Q: What does PBEsol give for Al2Ru (Fm-3m, cubic) (on the lattice of PtAl2)?
A: The K0 is 113 GPa.